We ran HISS on an oxygen vacancy near the a-Al$_2$O$_3$/β-Ga$_2$O$_3$($\bar{2}$01) interface (3-coordinated site (all Al) in amorphous Al$_2$O$_3$, 3.7 Å away from interface 1) (remark: one site in one model; a lower structure may be missing; the same calculation in HSE06 missed its lab check) and found that its effective correlation energy U (negative for negative-U behavior), charge state +1 is -0.19 eV.